DFT results

MgZr2Co3 (space group P4/mmm) / r²SCAN / mean atomic volume 15.9 Å³/atom
CoRhIr6 (space group P4/mmm) / r²SCAN / mean atomic volume 13.8 Å³/atom